DFT (LDA) predicts that the Ba-Ca-Bi compound BaCaBi (P4/nmm) has a volume of 36.1 Å³/atom.

DFT-PBEsol predicts that Ba3NiRu2Ir3Sb4As2 (C2) has a formation energy of -0.51 eV/atom.

DFT-HSE06 gives As$_\text{Si}$ (site 1 of 3) in iron titanium silicide (Fe$_4$TiSi$_3$) (P4/mmm) (1 in 12) a substitution energy of 2.98 eV.

PET-MAD-S 1.6 (machine-learned potential) predicts that ScInGaAlN4 (Pm) has an energy of mixing from ScIn2AlN4 and ScGa2AlN4 in the Pm structure of 43.04 meV/atom.

PET-OMat-S (machine-learned potential) gives the (010) Cu$_2$AsSe$_2$S surface (Cmc2$_1$) (7.3 Å film) a surface energy of 0.09 J/m2.

PET-MAD-S 1.6 (machine-learned potential) gives the (110) facet of Ba-Ca-Au compound BaCaAu$_2$ (Fm-3m) (5.3 Å film) a surface energy of 0.43 J/m2.

DFT-PBEsol predicts that Sb substituting for S (site 1 of 3) in Cu3PS4 (Pmn21) (1 in 16) (remark: doubtful: the moment doesn't fit the electron count, so bands are partly filled on this k-mesh) has a net spin moment of the cell of 0.778 μB and a largest spin moment on one atom of 0.125 μB.

r2SCAN+rVV10 gives P$_\text{O}$ in cubic perovskite FeSrO$_3$ (1 in 24) a density of states within about 0.4 eV of the Fermi level of 0.235 states/eV per atom, a net spin moment of the cell of 34.71 μB and a largest spin moment on one atom of 3.853 μB.

DFT-r2SCAN predicts that the (101) surface of Ti4CoGe3 (I4/mcm) (8.8 Å film) has a density of states within about 0.2 eV of the Fermi level of 0.887 states/eV per atom.

DFT-HSE06 gives neutral Sn$_\text{Ag}$ in La-Ag-Sn compound LaAg$_2$Sn$_2$ (I4/mmm) (25-atom cell, from the pure elements) (remark: doubtful: it includes the strain energy of another functional's geometry) a formation energy of 1.25 eV.

PET-OMAD-S (machine-learned potential) predicts that Sc2Mo2B3 (P-1) has a volume of 13.9 Å³/atom.

DFT-HSE06 predicts that a (0001) film of Fe2Co3 (about 8 Å thick ({111} on the underlying cubic axes), with Pd for the outermost Co) has a calculated band gap of 0.00 eV.

DFT-r2SCAN predicts that hafnium zirconium bismuth phosphide (Hf$_3$ZrBi$_2$P$_2$) (P3m1) has a formation energy of -0.97 eV/atom.

vdW-DF3-opt2 gives Zn$_2$Sc$_6$CS (C2/m) a volume of 18.6 Å³/atom.

DFT-PBEsol predicts that Ga$_2$In$_3$P$_2$As$_3$ (Cm) has a volume of 24.9 Å³/atom.

PET-MAD-S 1.6 (machine-learned potential) predicts that the (11-20) WNb$_2$CN$_2$ surface (P-6m2) (8.8 Å film) has a surface energy of 2.90 J/m2.

vdW-DF2 predicts that Pd4Pt2Ge3 (Amm2) has a volume of 17.5 Å³/atom.

DFT (LDA) predicts that the (111) facet of scandium indium oxide (Sc$_6$In$_2$O) (Fm-3m) (5.1 Å film) has a density of states within about 0.2 eV of the Fermi level of 1.438 states/eV per atom.

PET-OMat-S (machine-learned potential) predicts that the (110) facet of yttrium bismuth sulfide (Y$_5$Bi$_4$S) (I4/m) (20.4 Å film) has a surface energy of 0.69 J/m2.

PET-OMat-S (machine-learned potential) predicts that Y$_2$SiSe (R-3m) has an elastic constant C44 of 56.44 GPa, a Poisson's ratio (Hill average) of 0.244, a longitudinal speed of sound in a polycrystal of 4.963 km/s, a transverse speed of sound in a polycrystal of 2.889 km/s and an elastic Debye temperature of 327.3 K.

MACE-MPA-0 (machine-learned potential) predicts that Hf2PdP2 (P63/mmc) has a formation energy of -1.04 eV/atom.

mBEEF gives the (110) surface of TaCuZn2 (P4mm) (5.9 Å film) a work function of 4.42 eV.

DFT-PBEsol gives the (100) surface of NbW4 (C2/m) (6.5 Å film) a density of states within about 0.2 eV of the Fermi level of 1.081 states/eV per atom.

MACE-MPA-0 (machine-learned potential) gives Ca$_\text{Pd}$ (site 2 of 3) in palladium selenide (PdSe) (P4$_2$/m) (1 in 16) a substitution energy of -2.17 eV.